DFT (PBE) gives InAl$_{4}$P$_{5}$ (space group #160) (-3% [0001] uniaxial strain, lateral dimensions fixed) a m$_{e}$* of 0.35 m0. GLLB-SC gives Cs2NaAlCl6 (space group Fm-3m, No. 225) (-2% (001) biaxial strain) a m$_{e}$* of 0.52 m0.